Simulation summary

Crystal, Symmetry, System, Theory, Remark, Result
Yb5Pb3, P63/mcm, dilute Mn solute, DFT (r2SCAN), it replaces Yb, solution energy E_sol at solute saturation 1.03 eV; solute-induced volume change -13.4 Å³ per solute atom; magnetic moment m of the solute -4.5 Bohr magnetons
hexagonal Pd₂Si, -, single scandium impurity atom, DFT (r2SCAN), it replaces Pd, solution energy E_sol at solute saturation 0.34 eV; solute-induced volume change 6.4 Å³ per solute atom
In₃Zr, I4/mmm, single germanium impurity atom, DFT (r2SCAN), it replaces In, solution energy E_sol at solute saturation 0.36 eV; solute-induced volume change -6.9 Å³ per solute atom
Cu3Sn, P63/mmc, dilute Sr solute, DFT (r2SCAN), it replaces Sn, solution energy E_sol at solute saturation 2.58 eV; solute-induced volume change 16.3 Å³ per solute atom